First-principles data

Task: estimate the RPBE//rev-vdW-DF2 result for the reaction HCN* → CH* + N* on Ru(0001) precovered with 7.9 F per nm² (1.02 nm² cell) (remark: the layer rearranges into a higher form than its reference, and a lower one may exist; the barrier may be too low, as DFT didn't follow the whole path; any barrier to entering the layer is left out).
Answer: E<sub>TS</sub> relative to the gas-phase reactant 0.64 eV

Q: What does optB88-vdW//rev-vdW-DF2 give for the reaction Al(CH3)2F* → Al(CH3)2* + F* on W(110) (remark: the same calculation in rev-vdW-DF2 missed its lab check)?
A: The E<sub>TS</sub> relative to the gas-phase reactant is -1.19 eV.

Task: estimate the RPBE//rev-vdW-DF2 result for *SiF(CH<sub>3</sub>)<sub>3</sub> → *Si(CH<sub>3</sub>)<sub>3</sub> + *F over Mo(110).
Answer: E<sub>TS</sub> relative to the gas-phase reactant 1.29 eV

Task: estimate the RPBE//rev-vdW-DF2 result for the reaction Al(N(CH3)2)2(Me-amd)* → Al(N(CH3)2)(Me-amd)* + N(CH3)2* on Al/Co-terminated CoAl(110) (Me-amd: N,N'-dimethylacetamidinate) (remark: the program warned about an electronic state; a lower path, on which other bonds change too, may exist).
Answer: E<sub>TS</sub> relative to the gas-phase reactant 1.07 eV